Computed values

Li$_{2}$AgBr$_{2}$Cl (space group P$\bar{3}$m1)
functional: PBEsol
fraction of the positive thermal expansion canceled by negative-Grüneisen modes at 300 K (PBEsol): 1 %
PBEsol adiabatic pressure derivative of temperature (∂T/∂p)_S at 300 K: 19.8 K/GPa